Q: What does MACE-MPA-0 (machine-learned potential) give for AuCoS2 [R-3m]?
A: The C44 is 21.32 GPa, the ν (Hill average) is 0.352, the polycrystalline longitudinal sound velocity is 4.131 km s⁻¹, the polycrystalline shear wave velocity is 1.976 km s⁻¹ and the Debye temperature from elastic constants is 256.4 K.

Q: What does SevenNet-l3i5 (machine-learned potential) give for Al2 Ta1 Zn1 [I4/mmm]?
A: The C44 is 50.02 GPa, the ν (Hill average) is 0.370, the polycrystalline longitudinal sound velocity is 4.802 km s⁻¹, the polycrystalline shear wave velocity is 2.183 km s⁻¹ and the Debye temperature from elastic constants is 293.0 K.

Q: What does PET-OMat-S (machine-learned potential) give for Al4 Rh1 Sc1 Sn1 [P4/mmm] (same cell size and shape as ScRhGaAl₄)?
A: The C44 is 45.84 GPa, the ν (Hill average) is 0.305, the polycrystalline longitudinal sound velocity is 6.138 km s⁻¹, the polycrystalline shear wave velocity is 3.252 km s⁻¹ and the Debye temperature from elastic constants is 420.4 K.

Q: What does PET-MAD-S 1.6 (machine-learned potential) give for C6 Hf1 Nb3 Si2 [P3m1]?
A: The C44 is 79.00 GPa, the ν (Hill average) is 0.290, the polycrystalline longitudinal sound velocity is 7.088 km s⁻¹, the polycrystalline shear wave velocity is 3.855 km s⁻¹ and the Debye temperature from elastic constants is 542.0 K.

Q: What does MACE-MPA-0 (machine-learned potential) give for In4 Sb2 Se1 Sn1 [I-42m]?
A: The C44 is 19.72 GPa, the ν (Hill average) is 0.329, the polycrystalline longitudinal sound velocity is 3.351 km s⁻¹, the polycrystalline shear wave velocity is 1.690 km s⁻¹ and the Debye temperature from elastic constants is 172.9 K.

Q: What does MACE-MPA-0 (machine-learned potential) give for Cu2 Mn1 Se4 Y1 [I-42m]?
A: The C44 is 1.19 GPa and the ν (Hill average) is 0.465.

Q: What does PET-OMat-S (machine-learned potential) give for Ag1 In1 Ni2 Sb1 [P3m1]?
A: The C44 is 41.93 GPa, the ν (Hill average) is 0.328, the polycrystalline longitudinal sound velocity is 4.194 km s⁻¹, the polycrystalline shear wave velocity is 2.122 km s⁻¹ and the Debye temperature from elastic constants is 272.8 K.

Task: estimate the PET-OMat-S (machine-learned potential) result for Hg6 Mg1 Se5 Te2 [R3m].
Answer: C44 11.95 GPa, ν (Hill average) 0.339, polycrystalline longitudinal sound velocity 2.857 km s⁻¹, polycrystalline shear wave velocity 1.412 km s⁻¹ and Debye temperature from elastic constants 148.4 K

Task: estimate the SevenNet-l3i5 (machine-learned potential) result for Cd4 Mn1 Pd5 [P4/mmm] (remark: not the ground state).
Answer: C44 43.57 GPa, ν (Hill average) 0.386, polycrystalline longitudinal sound velocity 3.824 km s⁻¹, polycrystalline shear wave velocity 1.646 km s⁻¹ and Debye temperature from elastic constants 214.6 K

Q: What does MACE-MPA-0 (machine-learned potential) give for Bi2 O6 Sr1 Ti1 [R3]?
A: The C44 is 23.36 GPa, the ν (Hill average) is 0.363, the polycrystalline longitudinal sound velocity is 3.841 km s⁻¹, the polycrystalline shear wave velocity is 1.782 km s⁻¹ and the Debye temperature from elastic constants is 239.6 K.

Task: estimate the PBEsol result for BeMnO2 [I-42d] (on the lattice of BeMgO2).
Answer: C44 101.5 GPa, maximum atom-resolved spin moment 4.338 μB, ν (Hill average) 0.360, polycrystalline longitudinal sound velocity 8.026 km s⁻¹, polycrystalline shear wave velocity 3.750 km s⁻¹ and Debye temperature from elastic constants 602.8 K

Q: What does SevenNet-l3i5 (machine-learned potential) give for Co1 Ge1 Rh2 [I4/mmm]?
A: The C44 is 101.0 GPa, the ν (Hill average) is 0.388, the polycrystalline longitudinal sound velocity is 5.294 km s⁻¹, the polycrystalline shear wave velocity is 2.263 km s⁻¹ and the Debye temperature from elastic constants is 319.5 K.

Q: What does PBEsol give for Mg2Hg2STe3 [P3m1]?
A: The C44 is 10.08 GPa, the ν (Hill average) is 0.372, the polycrystalline longitudinal sound velocity is 3.150 km s⁻¹, the polycrystalline shear wave velocity is 1.424 km s⁻¹ and the Debye temperature from elastic constants is 151.6 K.

Q: What does PET-OMat-S (machine-learned potential) give for B6 N3 P1 Sb2 [P3m1]?
A: The C44 is 40.28 GPa, the ν (Hill average) is 0.337, the polycrystalline longitudinal sound velocity is 6.196 km s⁻¹, the polycrystalline shear wave velocity is 3.075 km s⁻¹ and the Debye temperature from elastic constants is 464.9 K.

Q: What does SevenNet-0 (machine-learned potential) give for ordered MnAl₀.₅Ga₀.₅ [P4/mmm]?
A: The C44 is 75.50 GPa, the ν (Hill average) is 0.319, the polycrystalline longitudinal sound velocity is 5.072 km s⁻¹, the polycrystalline shear wave velocity is 2.613 km s⁻¹ and the Debye temperature from elastic constants is 368.3 K.

Task: estimate the EAM (force field) result for Co1 Ni6 Pd1 [P-6m2].
Answer: C44 49.34 GPa, ν (Hill average) 0.325, polycrystalline longitudinal sound velocity 5.164 km s⁻¹, polycrystalline shear wave velocity 2.629 km s⁻¹ and Debye temperature from elastic constants 387.9 K

Task: estimate the MACE-MPA-0 (machine-learned potential) result for RhAg3Cu4 [I4/mmm].
Answer: C44 72.53 GPa, ν (Hill average) 0.363, polycrystalline longitudinal sound velocity 4.102 km s⁻¹, polycrystalline shear wave velocity 1.901 km s⁻¹ and Debye temperature from elastic constants 260.9 K

Q: What does PET-MAD-S 1.6 (machine-learned potential) give for Pd1 Ti1 [P4/nmm] (same cell size and shape as TiAg)?
A: The C44 is 36.05 GPa, the ν (Hill average) is 0.325, the polycrystalline longitudinal sound velocity is 3.990 km s⁻¹, the polycrystalline shear wave velocity is 2.032 km s⁻¹ and the Debye temperature from elastic constants is 262.5 K.

Task: estimate the MACE-MPA-0 (machine-learned potential) result for Cd1 Mg1 O4 Zn2 [P3m1].
Answer: C44 26.65 GPa, ν (Hill average) 0.366, polycrystalline longitudinal sound velocity 5.468 km s⁻¹, polycrystalline shear wave velocity 2.514 km s⁻¹ and Debye temperature from elastic constants 354.9 K

Q: What does PET-OMat-S (machine-learned potential) give for TiMn4Mo5 [P4/mmm]?
A: The C44 is 74.62 GPa, the ν (Hill average) is 0.352, the polycrystalline longitudinal sound velocity is 5.511 km s⁻¹, the polycrystalline shear wave velocity is 2.631 km s⁻¹ and the Debye temperature from elastic constants is 366.8 K.

Q: What does PET-OMat-S (machine-learned potential) give for Cr2 Re3 [P4/mmm]?
A: The C44 is 137.6 GPa, the ν (Hill average) is 0.341, the polycrystalline longitudinal sound velocity is 5.224 km s⁻¹, the polycrystalline shear wave velocity is 2.568 km s⁻¹ and the Debye temperature from elastic constants is 358.9 K.

Q: What does PBEsol give for ordered Cd₀.₂Hg₀.₈S [I-4]?
A: The C44 is 24.59 GPa, the ν (Hill average) is 0.378, the polycrystalline longitudinal sound velocity is 3.411 km s⁻¹, the polycrystalline shear wave velocity is 1.511 km s⁻¹ and the Debye temperature from elastic constants is 172.7 K.

Task: estimate the SevenNet-0 (machine-learned potential) result for Ca1 S1 Sc1 Se1 [R3m].
Answer: C44 39.51 GPa, ν (Hill average) 0.294, polycrystalline longitudinal sound velocity 5.396 km s⁻¹, polycrystalline shear wave velocity 2.916 km s⁻¹ and Debye temperature from elastic constants 346.9 K

Q: What does PET-OMat-S (machine-learned potential) give for Cs1 O4 Rb2 Tc1 [I-4]?
A: The C44 is 7.24 GPa, the ν (Hill average) is 0.364, the polycrystalline longitudinal sound velocity is 3.039 km s⁻¹, the polycrystalline shear wave velocity is 1.404 km s⁻¹ and the Debye temperature from elastic constants is 163.7 K.

Task: estimate the r2SCAN result for Co2 Li1 Si1 [Fm-3m] (same cell size and shape as Co₂FeSi).
Answer: C44 105.0 GPa, maximum atom-resolved spin moment 0.000 μB, ν (Hill average) 0.169, polycrystalline longitudinal sound velocity 6.588 km s⁻¹, polycrystalline shear wave velocity 4.160 km s⁻¹ and Debye temperature from elastic constants 613.1 K

Task: estimate the MACE-MPA-0 (machine-learned potential) result for Hf3 Mn4 Ta1 [P4/mmm].
Answer: C44 80.48 GPa, ν (Hill average) 0.266, polycrystalline longitudinal sound velocity 4.704 km s⁻¹, polycrystalline shear wave velocity 2.655 km s⁻¹ and Debye temperature from elastic constants 353.2 K

Q: What does MACE-MPA-0 (machine-learned potential) give for Ag3 As2 Ca3 Sb1 [P-62m]?
A: The C44 is 34.11 GPa, the ν (Hill average) is 0.256, the polycrystalline longitudinal sound velocity is 4.205 km s⁻¹, the polycrystalline shear wave velocity is 2.407 km s⁻¹ and the Debye temperature from elastic constants is 280.4 K.

Task: estimate the SevenNet-l3i5 (machine-learned potential) result for Bi1 S1 Sc2 [R-3m].
Answer: C44 26.46 GPa, ν (Hill average) 0.349, polycrystalline longitudinal sound velocity 4.408 km s⁻¹, polycrystalline shear wave velocity 2.121 km s⁻¹ and Debye temperature from elastic constants 252.2 K

Q: What does PET-OMat-S (machine-learned potential) give for Cr1 Ni2 O6 Ta1 [R3]?
A: The C44 is 107.7 GPa, the ν (Hill average) is 0.283, the polycrystalline longitudinal sound velocity is 6.706 km s⁻¹, the polycrystalline shear wave velocity is 3.689 km s⁻¹ and the Debye temperature from elastic constants is 556.2 K.

Task: estimate the PET-OMat-S (machine-learned potential) result for Al4 Co5 Ni1 Ti2 [I4/mmm].
Answer: C44 102.0 GPa, ν (Hill average) 0.304, polycrystalline longitudinal sound velocity 6.465 km s⁻¹, polycrystalline shear wave velocity 3.431 km s⁻¹ and Debye temperature from elastic constants 494.9 K

Task: estimate the PBEsol result for Cu1 In3 P2 Te2 [P-4m2].
Answer: C44 33.76 GPa, ν (Hill average) 0.310, polycrystalline longitudinal sound velocity 4.080 km s⁻¹, polycrystalline shear wave velocity 2.141 km s⁻¹ and Debye temperature from elastic constants 236.3 K

Task: estimate the SevenNet-0 (machine-learned potential) result for C1 Ga1 O1 Y1 [R-3m] (same cell size and shape as YAlCO).
Answer: C44 64.63 GPa, ν (Hill average) 0.322, polycrystalline longitudinal sound velocity 6.839 km s⁻¹, polycrystalline shear wave velocity 3.506 km s⁻¹ and Debye temperature from elastic constants 490.4 K